Calculated properties

Crystal & System & Method & Remark & Result \\
\hline
atomic H on acac-precovered Mo(321) (1.8 acac/nm²) & 1.67 nm² cell, acac: acetylacetonate & rev-vdW-DF2 & the layer has a lower arrangement that the search missed & net Bader charge on the adsorbate -0.44 e; work function change on adsorption 0.50 eV; highest harmonic wavenumber of the adsorbate 1309 cm-1 \\
Ru(acac)2(CO)2 adsorbed on Ru(10-15) precovered with 10.6 B per nm² & 1.69 nm² cell, acac: acetylacetonate & rev-vdW-DF2 & the surface itself rearranges; the search may have missed a lower arrangement of the layer & net Bader charge on the adsorbate -0.24 e; work function change on adsorption -0.52 eV; highest harmonic wavenumber of the adsorbate 3073 cm-1 \\
SiCl adsorbed on Rh(100) & - & rev-vdW-DF2 & - & net Bader charge on the adsorbate 0.59 e; work function change on adsorption (one adsorbate per 1.16 nm²) 0.18 eV; highest harmonic wavenumber of the adsorbate 556 cm-1 \\